First-principles data

ordered Mg0.5Zn0.5Te (Cm, no. 8)
functional: r2SCAN+rVV10 and r2SCAN
stiffness coefficient c11: 72.0 GPa
stiffness coefficient c12: 28.2 GPa
stiffness coefficient c13: 34.1 GPa
stiffness coefficient c22: 69.0 GPa
stiffness coefficient c23: 33.5 GPa
stiffness coefficient c33: 67.4 GPa

Ag1 S1 Se2 Sr1 Y1 (Cmcm, no. 63), negative charge carriers (e⁻)
functional: r2SCAN + SOC
thermopower at 600 K for a doping level of 1e+18 cm⁻³: -547 μV K⁻¹
thermopower at 600 K for a doping level of 1e+19 cm⁻³: -351 μV K⁻¹
thermopower at 600 K for a doping level of 1e+20 cm⁻³: -170 μV K⁻¹
thermopower at 600 K for a doping level of 1e+21 cm⁻³: -57 μV K⁻¹

langasite-type Ba3Ga3NbSi2O14, holes
functional: r2SCAN + SOC
remark: The holes are so heavy that they may hop rather than move in bands, which the calculation assumes
thermopower at 900 K for a doping level of 1e+18 cm⁻³: 823 μV K⁻¹
thermopower at 900 K for a doping level of 1e+19 cm⁻³: 625 μV K⁻¹
thermopower at 900 K for a doping level of 1e+20 cm⁻³: 427 μV K⁻¹
thermopower at 900 K for a doping level of 1e+21 cm⁻³: 230 μV K⁻¹

Ca1 F6 Mg1 Zn1 (P-31c, no. 163)
functional: DFT-r2SCAN
εs: 6.4